r2SCAN predicts that HgZn(SCN)4 (#82) has a valence-band separation Ev1 − Ev2 of 0.11 eV.

r2SCAN predicts that Ti2PdPtGe2 (Pm) has a valence-band separation Ev1 − Ev2 of 0.00 eV.

r2SCAN predicts that aluminum rhodium sulfide (Al3RhS6) (#148) has a valence-band separation Ev1 − Ev2 of 0.05 eV.

r²SCAN+rVV10 gives C7H9ClN4O4S (#2) a valence-band separation Ev1 − Ev2 of 0.00 eV.

r2SCAN predicts that Cs3AcSb2O8 (#164) has a valence-band separation Ev1 − Ev2 of 0.00 eV.

r2SCAN gives actinium neptunium oxide (AcNpO5) (#71) a valence-band separation Ev1 − Ev2 of 0.12 eV.

r2SCAN gives lithium barium scandium fluoride (LiBaScF6) (#163) a valence-band separation Ev1 − Ev2 of 0.00 eV.

r²SCAN+rVV10 predicts that TaClF8 (Pcca) has a valence-band separation Ev1 − Ev2 of 0.00 eV.

r2SCAN gives thallium platinum sulfide (Tl2Pt5S6) (#14) a valence-band separation Ev1 − Ev2 of 0.00 eV.

r2SCAN gives BaSO4 (#63) a valence-band separation Ev1 − Ev2 of 0.00 eV.

r2SCAN gives MgZnSi2P4 (#82) a valence-band separation Ev1 − Ev2 of 0.10 eV.

r²SCAN+rVV10 predicts that lithium gallium hafnium chloride (LiGaHfCl6) (#163) has a valence-band separation Ev1 − Ev2 of 0.57 eV.